L12 Cu3Au by vdW-DF3-opt2 → density of states within about 0.4 eV of the Fermi level 0.292 states/eV per atom
tetragonal In3AuZr4 (P4/mmm, tetragonal), neutral V_In center (site 1 of 2), cell size N_atoms = 32 by r²SCAN → mean outward shift of the defect site's first shell of neighbours -0.032 Å, largest shift of a host atom 0.065 Å
trigonal Ag3Rh2Mg4 (P-3m1, trigonal) by mBEEF → density of states within about 0.2 eV of the Fermi level 0.303 states/eV per atom
orthorhombic Co6Mn5Si (Immm, orthorhombic) by r²SCAN → volume 11.3 Å³ per atom
triclinic InNaAs (P-1, triclinic) by r²SCAN → shear modulus (Hill average) 14.71 GPa, Young's modulus (Hill average) 38.17 GPa, Poisson's ratio (Hill average) 0.297, longitudinal speed of sound in a polycrystal 3.417 km/s, transverse speed of sound in a polycrystal 1.835 km/s, elastic Debye temperature 203.4 K
PdRhSe3 (R-3), neutral He interstitial, 30-atom cell by r²SCAN → density of states within about 0.4 eV of the Fermi level 0.506 states/eV per atom
hexagonal Mn(10-10) surface (P6_3/mmc, hexagonal), 8.5 Å thick layer by GGA-PBEsol (remark: doubtful) → computed band gap 0.00 eV [experiment: bulk Mn (phase not stated): band gap = 0 eV (a metal, no gap)]
tetragonal CdBa2 (I4/mmm, tetragonal), Sn_Cd center, 1 out of 9 by r2SCAN+D3(BJ)-ATM → density of states within about 0.4 eV of the Fermi level 0.923 states/eV per atom
trigonal Cu2Pd7 (P-31m, trigonal) by TASK → density of states within about 0.4 eV of the Fermi level 1.219 states/eV per atom
monoclinic Al2Ga4AsSb5(100) surface (C2, monoclinic), 19.2 Å thick layer by HSE12s → ionization potential 5.07 eV
orthorhombic Zn2Lu(110) surface (Imma, orthorhombic), 9.1 Å thick layer by HSE → computed band gap 0.00 eV
tetragonal Cs2SeF4Cl2 (I4/m, tetragonal), O_Cl center, 1 out of 8 by GGA-PBEsol → net spin moment of the cell 1 μB, largest spin moment on one atom 0.298 μB